crystal  case  method  mean Bader charge on Al atoms [e]  mean Bader charge on Sc atoms [e]  mean Bader charge on Mg atoms [e]  mean Bader charge on Hf atoms [e]  mean Bader charge on N atoms [e]
layered hexagonal Al0.75Sc0.25N alloyed with Mg and Hf (2.08% and 2.08% of the cation sublattice, respectively), flat layers imposed  zero external stress, random alloy modelled by one Al34Sc12HfMgN48 SQS  r2SCAN+rVV10  2.51  1.88  1.70  2.38  -2.33